Calculated properties

When tetragonal MnO₈PbS₂ in P4₃2₁2 is calculated with r2SCAN+U and HSE06, the frequency ω of the strongest infrared-active mode is 1061 cm-1, the intensity of the strongest IR band is 1961 km/mol, the IR intensity summed over all modes is 8141 km/mol and the max. polar LO freq. is 1221 cm-1.